{"formula": "Ge–Si bond oxidation reaction between Ge(OH)3-SiH3 (cluster representation of SiGe) and the aqueous H2O2/HF system", "case": "3 further explicit waters, etchant at 1 mol/L, its parts already together, an alternative to the lowest path found, multistep oxidation", "xc": "r2SCAN-D4/SMD//B3LYP-D4", "remark": "this method missed its lab check; rough, as a constrained structure stands in for a saddle; ωB97M-V's barriers for Ge and SiGe are far above those from measured etch rates", "Gibbs free energy barrier at 25 °C (largest rise from the reactants or any preceding minimum) [kJ/mol]": 38.4}
{"formula": "water attack on cluster-modeled GeO2 (Ge(OH)3-OGe(OH)3) with Ge-O bond rupture in aqueous solution", "case": "1 further explicit water, in pure water, an alternative to the lowest path found, associative path", "xc": "ωB97M-V/SMD//B3LYP-D4", "remark": "this method missed its lab check", "Gibbs free energy barrier at 25 °C (largest rise from the reactants or any preceding minimum) [kJ/mol]": 72.4}
{"formula": "aqueous cleavage of the Si-Si bond of SiH(OSiH3)2-SiH3 (a cluster model of silicon's native oxide) by water (helped by NH3)", "case": "3 further explicit waters, etchant at 1 mol/L, associative path", "xc": "ωB97M-V/C-PCM//B3LYP-D4", "remark": "this method missed its lab check", "Gibbs free energy barrier at 25 °C (largest rise from the reactants or any preceding minimum) [kJ/mol]": 56.6, "common logarithm of the transition-state theory (TST) rate per bond per second in 1 molar etchant at 25 °C": 2.9}
{"formula": "acid-hydrolytic rupture of the Si–N linkage of Si(OH)3-NHSiH3 (a molecular model of silicon nitride) by H3O⁺ in aqueous media", "case": "no further explicit waters, etchant at 1 mol/L, associative path", "xc": "ωB97M-V/C-PCM//B3LYP-D4", "remark": "this method missed its lab check; with so few waters the barrier may be far off; ωB97M-V's Si-N barriers are far below those from measured etch rates", "Gibbs free energy barrier at 25 °C (largest rise from the reactants or any preceding minimum) [kJ/mol]": 57.8, "common logarithm of the transition-state theory (TST) rate per bond per second in 1 molar etchant at 25 °C": 2.7}
{"formula": "splitting of the Si–Si linkage in SiH2F-SiH3 (a molecular model of silicon) by the combined action of HF and H3O⁺ in water", "case": "3 further explicit waters, etchant at 1 mol/L, its parts already together, associative path", "xc": "LC-ωPBE-D3(BJ)/SMD//B3LYP-D4", "remark": "this method missed its lab check", "Gibbs free energy barrier at 25 °C (largest rise from the reactants or any preceding minimum) [kJ/mol]": 133.2, "log10 of the per-bond transition state theory rate in s⁻¹ at 25 °C with 1 M preformed etchant complex": -10.5}
{"formula": "the aqueous cleavage of the Si-Si bond of SiH2-Si on an edge of a ten-atom cage cut from silicon and capped with H, as on a (100) face (a cluster model of silicon) by F⁻ with NH4⁺", "case": "3 further explicit waters, etchant at 1 mol/L, its parts already together, associative path", "xc": "ωB97M-V/C-PCM//B3LYP-D4", "remark": "this method missed its lab check", "Gibbs free energy barrier at 25 °C (largest rise from the reactants or any preceding minimum) [kJ/mol]": 96.6, "log10 of the per-bond transition state theory rate in s⁻¹ at 25 °C with 1 M preformed etchant complex": -4.1}
{"formula": "water attack on cluster-modeled SiGe (GeH2(SiH3)-OH) with Ge-O bond rupture in aqueous solution", "case": "3 further explicit waters, in pure water, associative path", "xc": "DLPNO-CCSD(T)/CBS//B3LYP-D4 plus ωB97M-V/SMD solvation", "remark": "this method missed its lab check", "Gibbs free energy barrier at 25 °C (largest rise from the reactants or any preceding minimum) [kJ/mol]": 118.9, "log10 of the Eyring rate constant per bond (s⁻¹) in pure water at 25 °C": -8.0}
{"formula": "the aqueous cleavage of the Sn-O bond of Sn(OH)3-OIn(OH)2(H2O) (a cluster model of an oxide of In, Ga, Zn or Sn, such as IGZO or ITO) by H3PO4", "case": "3 further explicit waters, etchant at 1 mol/L, an alternative to the lowest path found, a path on which the metal first binds the new group", "xc": "r2SCAN-D4/SMD//B3LYP-D4", "remark": "this method missed its lab check; the metal has fewer neighbors than in many solids, so may react far more easily than its film; the metal may hold too few waters; ωB97M-V's barriers on metals are below measured ones; forms with a further bridge, which can be much lower, were left out", "Gibbs free energy barrier at 25 °C (largest rise from the reactants or any preceding minimum) [kJ/mol]": 60.5}